First-principles data

Within r2SCAN-L, YBa2Ag3O6 (space group P4/mmm) (at 12 GPa) is found to have a DOS within ~0.4 eV of E_F of 0.102 states/eV per atom.

Au6Sn2Bi3Sb (space group Amm2) (under uniaxial strain of +0.8% in the [001] direction) was studied in r²SCAN, where its DOS within ~0.4 eV of E_F equals 0.408 states/eV per atom, its strain energy equals 0.449 meV per atom and its σ (uniaxial, tension positive) equals 0.845 GPa.